Simulation summary

We ran r2SCAN shifted to the HSE06 gap on monoclinic RbLiPuO₃ in P2₁/m and found that its index of refraction at 589 nm for light polarized 33° from the c-axis is 1.73, its refractive index n at 51° from [100] (λ = 589 nm) is 2.00 and its refractive index nb at 589 nm is 2.05.
We ran r2SCAN+rVV10 shifted to the HSE06 gap on orthorhombic Na₂Se·5H₂O in Cmcm and found that its n (E ∥ a, λ = 589 nm) is 1.71, its refractive index nb at 589 nm is 1.65 and its n (E ∥ c, λ = 589 nm) is 1.72.
When Gd6WO12 in R-3 is calculated with r2SCAN shifted to the HSE06 gap, the index of refraction at 589 nm for light polarized perpendicular to the c-axis is 2.13 and the n (E ∥ c, λ = 589 nm) is 2.09.
We ran r2SCAN+rVV10 shifted to the HSE06 gap on TcF6 in Pnma and found that its n (E ∥ a, λ = 589 nm) is 1.89, its refractive index nb at 589 nm is 1.74 and its n (E ∥ c, λ = 589 nm) is 1.65.
When rhombohedral SrZrN₂ in R3̄m is calculated with r2SCAN shifted to the HSE06 gap, the index of refraction at 589 nm for light polarized perpendicular to the c-axis is 3.35 and the n (E ∥ c, λ = 589 nm) is 3.19.
When tetragonal RbKCl₂F₈ in I4̄ is calculated with r2SCAN shifted to the HSE06 gap, the index of refraction at 589 nm for light polarized perpendicular to the c-axis is 1.80 and the n (E ∥ c, λ = 589 nm) is 1.37.
When tetragonal C₁₆H₆O₁₀Ti₂ in I4₁22 is calculated with r2SCAN+rVV10 shifted to the HSE06 gap, the index of refraction at 589 nm for light polarized perpendicular to the c-axis is 1.54 and the n (E ∥ c, λ = 589 nm) is 1.79.
When monoclinic BaEuF₅ in C2/c is calculated with r2SCAN shifted to the HSE06 gap, the refractive index n at 43° from [100] (λ = 589 nm) is 1.50, the index of refraction at 589 nm for light polarized 46° from the c-axis is 1.51 and the refractive index nb at 589 nm is 1.52.